Simulation summary

Calculations on LaIr (Cmcm) with r2SCAN yield an elastic constant C44 of 39.6 GPa, an elastic constant C55 of 15.3 GPa and an elastic constant C66 of 26.1 GPa.
With r2SCAN, we obtain for YCu9In2 (R-3m, no. 166) (remark: metallic, and in good metals electrons carry most of the heat) a K/G of 2.70, a longitudinal elastic wave velocity (vl) of 4.63 km s⁻¹, a S-wave velocity VS of 2.31 km s⁻¹, an average elastic wave velocity vm of 2.59 km s⁻¹, a Debye temperature TD of 316 K and an amorphous limit of the lattice thermal conductivity of 0.87 W/(m·K).
Calculations on Na3WF7 (Cm, no. 8) with r2SCAN+U yield an effective density of states for holes at T = 300 K of 2.8e+21 cm^-3, a valence-band separation Ev1 − Ev2 within the VBM spin channel of 0.00 eV and a depth of the opposite-spin valence-band top below the VBM of 2.96 eV.
Calculations on B2 PdIn with r2SCAN yield an average QTAIM charge of Pd of -0.62 e and an average QTAIM charge of In of 0.62 e.
Calculations on Cs2HgPu3O12 (P-1, no. 2) with r2SCAN+U yield a calculated band gap Eg of 1.41 eV.
Calculations on ErZnTl (P63/mmc) with r2SCAN yield a N_5d(EF) of Er in states/(eV·Er atom) of 1.01, a N_3d(EF) of Zn in states/(eV·Zn atom) of 0.015, a N_6s(EF) of Tl in states/(eV·Tl atom) of 0.008 and a N_6p(EF) of Tl in states/(eV·Tl atom) of 0.28.
With r2SCAN, we obtain for La3Ge5 (Cmcm, no. 63) a La 5d PDOS per atom integrated over occupied states of 2.2, an EF-referenced center of mass of the occupied La 5d partial DOS of -2.73 eV, a La 4f PDOS per atom integrated over occupied states of 0.2, an EF-referenced center of mass of the occupied La 4f partial DOS of -1.64 eV, a Ge 4s PDOS per atom integrated over occupied states of 1.4 and an EF-referenced center of mass of the occupied Ge 4s partial DOS of -8.59 eV.
With r2SCAN, we obtain for Y2Ir3Ge4 (Cmce) a NN Ir–Ge separation of 2.49 Å and a NN Y–Ge separation of 2.99 Å.